{"compound": "amorphous SiO2", "system": "one NO molecule, at one cell's lowest site, centred 3.14 Å from the nearest atom of the undisturbed glass, closest contact N to O 2.99 Å, at rest", "method": "r2SCAN+rVV10", "remark": "a learned potential made the glass; the search can miss sites where the gas takes an electron or reacts", "overall charge on the molecule by Bader partitioning [e]": -0.01, "guest-to-free-molecule spin moment ratio": 0.99, "bond length of the molecule [Å]": 1.166, "maximum displacement d_max of any glass atom [Å]": 0.04, "glass deformation energy E_def [eV]": 0.00}
{"compound": "non-crystalline SiCN hydrogenated to 39 at.% H (cell formula Si₃₆N₂₂C₂₈H₅₄)", "system": "one CO molecule, transition state with closest guest–host pair C···H at 2.17 Å, in one cell's bottleneck centred 1.87 Å from the nearest atom of the glass without the guest", "method": "r2SCAN+rVV10", "remark": "the glass is a bond-switching model; for the intact gas, which may also react with the glass; the gas only turns or shifts at the saddle", "overall charge on the molecule by Bader partitioning [e]": -0.05, "bond length of the molecule [Å]": 1.138, "maximum displacement d_max of any glass atom [Å]": 0.64, "glass deformation energy E_def [eV]": 0.23}
{"compound": "glassy Si₄O₅N₂", "system": "one N2 molecule, most stable site in a single supercell, center 2.74 Å from the nearest unperturbed host atom, shortest guest–host distance d(N–O) = 2.71 Å, static", "method": "r2SCAN+rVV10", "remark": "a learned potential made the glass", "overall charge on the molecule by Bader partitioning [e]": -0.01, "bond length of the molecule [Å]": 1.112, "maximum displacement d_max of any glass atom [Å]": 0.11, "glass deformation energy E_def [eV]": 0.04}
{"compound": "amorphous carbon-doped silicon oxide (SiCOH) with a methyl/Si molar ratio of two thirds (represented by Si₂₇C₁₈O₄₅H₅₄)", "system": "one H2O molecule, at one cell's bottleneck, in a ring of 7 Si and 7 O atoms, centred 2.22 Å from the nearest atom of the undisturbed glass, closest contact H to H 1.95 Å, at the transition state", "method": "r2SCAN+rVV10", "remark": "the glass is a bond-switching model; a lower path may be missing", "overall charge on the molecule by Bader partitioning [e]": -0.03, "largest bond distance within the molecule [Å]": 0.965, "maximum displacement d_max of any glass atom [Å]": 0.51, "glass deformation energy E_def [eV]": 0.32}
{"compound": "amorphous silicon oxyfluoride (SiOF) whose F atomic fraction is 7% (represented by Si₃₆F₈O₆₈)", "system": "one N2 molecule, most stable site in a single supercell, center 2.98 Å from the nearest unperturbed host atom, shortest guest–host distance d(N–F) = 3.07 Å, static", "method": "r2SCAN+rVV10", "remark": "the glass is a bond-switching model", "overall charge on the molecule by Bader partitioning [e]": 0.00, "bond length of the molecule [Å]": 1.112, "maximum displacement d_max of any glass atom [Å]": 0.22, "glass deformation energy E_def [eV]": 0.00}
{"compound": "amorphous Si-O-C network in which 9% of the atoms are C and none are H (model stoichiometry Si₄₂C₁₀O₆₄)", "system": "one CO molecule, most stable site in a single supercell, center 3.23 Å from the nearest unperturbed host atom, shortest guest–host distance d(C–O) = 3.12 Å, static", "method": "r2SCAN+rVV10", "remark": "the glass is a bond-switching model; for the intact gas, which may also react with the glass", "overall charge on the molecule by Bader partitioning [e]": -0.01, "bond length of the molecule [Å]": 1.136, "maximum displacement d_max of any glass atom [Å]": 0.09, "glass deformation energy E_def [eV]": 0.00}
{"compound": "hydrogenated amorphous silicon nitride (SiN:H) with 20% H (modelled as Si44N62H26)", "system": "one NO molecule, at one cell's bottleneck, centred 0.99 Å from the nearest atom of the undisturbed glass, closest contact N to Si 1.99 Å, at the transition state", "method": "r2SCAN+rVV10", "remark": "the glass is a bond-switching model; the search can miss sites where the gas takes an electron or reacts; for the intact gas, which may also react with the glass; the gas reacts beyond the saddle; the gas is partly an ion, which semilocal DFT favours; some of the gas's spin passes to the glass", "overall charge on the molecule by Bader partitioning [e]": -0.40, "guest-to-free-molecule spin moment ratio": 0.70, "bond length of the molecule [Å]": 1.181, "maximum displacement d_max of any glass atom [Å]": 1.61, "glass deformation energy E_def [eV]": 2.72}
{"compound": "amorphous SiC:H dielectric whose H atomic fraction is 42% (represented by Si₄₀C₄₄H₆₀)", "system": "one H2O molecule, static geometry at the minimum-energy site of one simulation cell, centre 2.12 Å from the closest atom of the guest-free glass, closest contact H···H = 1.82 Å", "method": "r2SCAN+rVV10", "remark": "the glass is a bond-switching model", "overall charge on the molecule by Bader partitioning [e]": -0.03, "largest bond distance within the molecule [Å]": 0.971, "maximum displacement d_max of any glass atom [Å]": 0.18, "glass deformation energy E_def [eV]": 0.06}